Simulation summary

compound  space group  system  method  remark  change in defect formation energy at -2% biaxial strain in the (001) plane for charge state +3, with the Fermi level at the VBM [meV]
monoclinic HfO2  P21/c  C on O's site next to Y on Hf's site, in its lowest form at each charge  DFT-HSE06  it may have changed its form; not checked against measurements  238